With r2SCAN, we obtain for the (10-11) surface of delta′-NbN (P63/mmc) a γ_surf of 2.40 J/m2.

With r2SCAN+U+rVV10, we obtain for the Ba1 F6 Ti1 (10-10) surface (R-3m) a γ_surf of 0.46 J/m2.

With r2SCAN+rVV10, we obtain for the As1 Be2 P3 Sn2 (11-1) surface (C2) a γ_surf of 1.09 J/m2.

With r2SCAN, we obtain for the Ga2 O5 Ti1 (011) surface (Cmcm) a γ_surf of 0.85 J/m2.

Calculations on the Ba1 Be2 O4 Zn1 (10-13) surface (P-62c) with r2SCAN yield a γ_surf of 1.06 J/m2.

Calculations on the Si1 Te1 (11-26) surface (R3m) with r2SCAN+rVV10 yield a γ_surf of 0.43 J/m2.

Calculations on the Au2 Pd1 Y1 (100) surface (Pmmn) with r2SCAN yield a γ_surf of 1.11 J/m2.

Calculations on the In1 Nb1 O3 (210) surface (Fd-3m) (alternate slab termination) with r2SCAN yield a γ_surf of 0.60 J/m2.

Calculations on the Ge2 K2 O7 Pb2 (0001) surface (P-3) with r2SCAN+rVV10 yield a γ_surf of 0.40 J/m2.

With r2SCAN, we obtain for the L21 Ni₂MnIn (221) surface a γ_surf of 1.67 J/m2.

Calculations on the Ba3 O9 W2 (01-12) surface (R-3c) with r2SCAN yield a γ_surf of 0.45 J/m2.

With r2SCAN, we obtain for the (111) surface of LaMg4Ag2 (P42/mnm) a γ_surf of 0.99 J/m2.

With r2SCAN, we obtain for the (310) surface of Zr4NiCu (I422) (no spin) a γ_surf of 1.84 J/m2.

Calculations on the (111) surface of Bi2WO6 (Aea2) with r2SCAN yield a γ_surf of 0.66 J/m2.

Calculations on the Ca1 Pt1 Zn2 (112) surface (Cmcm) with r2SCAN yield a γ_surf of 0.92 J/m2.

Calculations on the Ga1 Ho4 S3 (100) surface (Pm-3m) with PBEsol yield a γ_surf of 0.83 J/m2.

Calculations on the O2 Te1 Y2 (201) surface (C2/c) with r2SCAN yield a γ_surf of 0.86 J/m2.

Calculations on the (031) surface of PaSc2Fe (Pnma) with r2SCAN yield a γ_surf of 1.34 J/m2.

With r2SCAN, we obtain for the (20-21) surface of CsPbLaF6 (P3) a γ_surf of 0.43 J/m2.

Calculations on the As1 Be1 P1 Si1 (20-1) surface (Cc) with r2SCAN yield a γ_surf of 1.10 J/m2.

Calculations on the As1 F1 O6 Ta2 (011) surface (Imma) with r2SCAN (remark: perhaps lowered by a distortion) yield a γ_surf of 0.17 J/m2.

Calculations on the Fe5 Ir3 (10-14) surface (R-3m) with r2SCAN+rVV10 yield a γ_surf of 2.72 J/m2.

Calculations on the (31-1) surface of VW2Mo2 (C2/m) with r2SCAN yield a γ_surf of 3.72 J/m2.

With r2SCAN, we obtain for the P1 S1 Y2 (10-14) surface (R-3m) a γ_surf of 0.78 J/m2.